Calculated properties

Within DFT (r2SCAN), NaGaSe2 (No. 140) is found to have a density of 4.49 g/cm³, an energy above competing phases of 21 meV/atom and a cohesive energy of 3.24 eV/atom.
Within DFT (r2SCAN), Fe3Te4 (C2/c) is found to have a density of 6.82 g/cm³, an energy above competing phases of 88 meV/atom, a cohesive energy of 3.32 eV/atom and a states at Fermi level of 0.42 per eV per atom.
Li4ZnGe2Te3S4 (No. 5) was studied in r2SCAN+rVV10, where its density equals 3.79 g/cm³, its energy above competing phases equals 61 meV/atom and its cohesive energy equals 3.37 eV/atom.
Within DFT (r2SCAN), Zr2Al3C4 (No. 194) is found to have a density of 4.79 g/cm³, an energy above competing phases of -8 meV/atom, a cohesive energy of 6.45 eV/atom and a states at Fermi level of 0.10 per eV per atom. When Zr2Al3C4 (P63mc) is measured, the density is 4.73 g/cm³ (ceramic).
Within DFT (r2SCAN), CaFe2O4-type MgAl2O4 is found to have a density of 3.95 g/cm³, an energy above competing phases of 90 meV/atom and a cohesive energy of 6.06 eV/atom. In the lab, MgAl2O4 (Fd-3m) shows a cohesive energy of 6.101 eV per atom. In the lab, MgAl2O4 (spinel, Fd-3m) shows a density of 3.582 g/cm³ (299 K, X-ray cell volume).
NiGeSi2P4 (No. 121) was studied in DFT (r2SCAN), where its density equals 3.63 g/cm³, its energy above competing phases equals 15 meV/atom and its cohesive energy equals 4.17 eV/atom.
Within r2SCAN+rVV10, PrClF2 (No. 164) is found to have a density of 4.92 g/cm³ and an energy above competing phases of 8 meV/atom.
Within r2SCAN+rVV10, EuMg3(BF4)8 (No. 12) is found to have a density of 2.97 g/cm³, an energy above competing phases of 28 meV/atom and a cohesive energy of 5.29 eV/atom.
SbB7O12 (No. 2) was studied in DFT (r2SCAN), where its density equals 2.55 g/cm³, its energy above competing phases equals 37 meV/atom and its cohesive energy equals 6.38 eV/atom.
ordered ZnSn0.5Si0.5As2 (No. 82) was studied in r2SCAN+rVV10, where its density equals 5.20 g/cm³, its energy above competing phases equals 7 meV/atom and its cohesive energy equals 3.24 eV/atom.
Ta2Si (I4/mcm) was studied in DFT (PBEsol), where its density equals 13.65 g/cm³, its energy above competing phases equals -2 meV/atom and its states at Fermi level equals 0.51 per eV per atom. Experimentally, it has a density of 13.554 g/cm³ (X-ray).
Within r2SCAN+U, defect spinel Zn2Ti3O8 is found to have a density of 4.54 g/cm³ and an energy above competing phases of -13 meV/atom. Experiment gives Zn2Ti3O8 (P4332) a density of 4.52 g/cm³ (ordered spinel, X-ray density).